DFT-PBE predicts that tetragonal B₂S₂Te [#109] (uniaxially strained by -2.4% along [110]) has an energy relative to the unstrained cell of 4.011 meV/atom and a uniaxial stress, positive in tension of -3.157 GPa.

PET-OMat-S (machine-learned potential) gives orthorhombic Te₂V₂O₉ [#43] (+3% equibiaxial strain in (001), other strain components zero) an energy relative to the unstrained cell of 4.137 meV/atom and a mean in-plane stress, positive in tension of 1.411 GPa.